Calculated properties

r2SCAN meta-GGA gives Sc4SbSe2S (P2/m, #10) an average QTAIM charge of Sc of 1.59 e, an average QTAIM charge of Sb of -1.65 e, an average QTAIM charge of Se of -1.51 e and an average QTAIM charge of S of -1.69 e.

r2SCAN meta-GGA predicts that KC3O5N4H (P-1, #2) has an absolute value of eQV_zz/h at the hydrogen nucleus of 0.193 MHz and a highest-frequency H NQR line of 0.148 MHz.

r2SCAN meta-GGA predicts that CeNi5B2 (Immm, #71) has an electric field gradient V_zz at B of 0.47 ×10²¹ V/m², an EFG asymmetry parameter η at the B site of 0.35, an absolute value of eQV_zz/h at the boron nucleus of 0.463 MHz and a highest-frequency B NQR line of 0.236 MHz.

r²SCAN with spin–orbit coupling gives Ba3In(BO3)3 (R-3, #148) a r²SCAN energy gap with spin-orbit interaction of 4.36 eV.

r2SCAN meta-GGA predicts that W5Mn (Cmmm, #65) has a μ_0M of 0.26 T and a spin polarisation at the Fermi level of 36 %.

r2SCAN meta-GGA gives ZrZn12 (I4/mmm, #139) an elastic constant C11 of 217 GPa, an elastic constant C12 of 41.7 GPa, an elastic constant C13 of 76.1 GPa, an elastic constant C33 of 144 GPa, an elastic constant C44 of 72.4 GPa and an elastic constant C66 of 50.6 GPa.

r²SCAN+rVV10 gives ordered HfTe1.5Se0.5 (P-3m1, #164) a centroid of the occupied Se 4p PDOS (E_F = 0) of -3.36 eV.

r²SCAN+rVV10 predicts that La2Co (C2/m, #12) has an interband ε_2 averaged over 800–2500 nm of 41.

r2SCAN meta-GGA predicts that NaAsTeO6 (P-31c) has an electron effective mass of 0.49 m₀.

r2SCAN meta-GGA gives RbCe2(PO4)3 (R-3c, #167) an electric field gradient V_zz at P of -0.177 ×10²¹ V/m² and an EFG asymmetry parameter η at the P site of 0.02.

r²SCAN+rVV10 predicts that RbAmS2 (R-3m, #166) has a density of states at the Fermi level with spin-orbit coupling of 0.59 per eV per atom.

r2SCAN meta-GGA gives ZrPd4Zn2In (P4/mmm, #123) an optical dielectric constant (real part, 633 nm) of 1.9 and an imaginary part of the dielectric function at 633 nm of 11.

r2SCAN meta-GGA predicts that Ni8Sn2Ge (Immm) has a ρλ along the worst axis of 17.2 ×10⁻¹⁶ Ω m².

r2SCAN meta-GGA gives IrAsSe (Pca2_1, #29) an electron effective mass m_n* (density of states) of 0.72 m₀, an effective DOS N_c (T = 300 K) of 1.5e+19 per cm³, an energy of the next conduction band above the lowest one of 0.56 eV, a m_h* of 0.59 m₀, a hole density-of-states effective mass of 2.4 m₀ and a valence-band effective DOS at 300 K of 9.3e+19 per cm³.

r²SCAN+rVV10 gives Cs3ErY2S6 (C2/m, #12) an energy offset between the first and second valence bands of 0.00 eV.

r2SCAN meta-GGA gives Na2HPO4·H2O (P-1, #2) an elastic constant C24 of 3.6 GPa, an elastic constant C25 of 1.1 GPa, an elastic constant C26 of -7.5 GPa, an elastic constant C34 of 5.8 GPa, an elastic constant C35 of -2.3 GPa and an elastic constant C36 of -4.1 GPa.

r2SCAN meta-GGA gives triclinic WO3 (P-1) an elastic constant C44 of 53.3 GPa, an elastic constant C55 of 53.9 GPa, an elastic constant C66 of 58.2 GPa, an elastic constant C14 of 23.5 GPa, an elastic constant C15 of 11.6 GPa and an elastic constant C16 of 9.3 GPa.

r2SCAN meta-GGA gives Zn4In (Cmcm, #63) an unscreened Drude plasma frequency ħω_p of 8.85 eV, a lowest unscreened intraband plasma energy over electric-field directions of 7.84 eV, a lowest-energy plasmon of 11.61 eV, a LSPR quality factor −ε′/ε″ (λ = 633 nm) of 1.5, a solar absorptance of an opaque sample of 13 % and a fraction of daylight transmitted by a 10-nm-thick film of 11 %.

r2SCAN meta-GGA predicts that Ba3Cu2Sn7 (Cmmm, #65) has a DOS at the Fermi level of 0.40 per eV per atom.

r2SCAN meta-GGA gives Zr2Fe2Co15 (R-3m, #166) an on-site magnetic moment m_Zr of -0.49 μ_B and an on-site magnetic moment m_Fe of 2.91 μ_B.

r2SCAN meta-GGA gives Nb2FeSi3 (P6_3/mmc, #194) an electric field gradient V_zz at Si of -3.84 ×10²¹ V/m² and an EFG asymmetry parameter η at the Si site of 0.11.

r2SCAN meta-GGA gives La2IrAuGa (P2_1/m, #11) an imaginary part of the interband dielectric function at 3 eV of 14 and an imaginary part of the interband dielectric function at 5 eV of 8.7.

r²SCAN+rVV10 predicts that Tl3GdS3 (P2_1/m, #11) has an electron effective mass m_n* (density of states) of 0.54 m₀, an effective DOS N_c (T = 300 K) of 1e+19 per cm³, a splitting between the lowest CB and the next like-spin CB of 0.00 eV, a m_h* of 0.50 m₀, a hole density-of-states effective mass of 0.93 m₀ and a valence-band effective DOS at 300 K of 2.3e+19 per cm³.

r²SCAN+rVV10 gives 1T-niobium(IV) selenide (P-3m1, #164) a Nb 4d projected DOS at the Fermi level (states/eV per Nb atom) of 1.26 and a Se 4p projected DOS at the Fermi level (states/eV per Se atom) of 0.23.